Within optB88-vdW, an Ir dopant on a Co site in Co2ZrSi2 (No. 139) (with 25% iridium) is found to have a mean density of states in a window of roughly ±0.4 eV centred on E_F of 0.535 states/eV per atom.